Within RPBE, MgPt2Ge (P63/mmc) (slab: large) (remark: −1.60 eV on another face) is found to have a RPBE adsorption energy of S of -1.172 eV.
YCrTeO6 (P-31c) was studied in r2SCAN meta-GGA, where its heat of formation equals -2.35 eV per atom.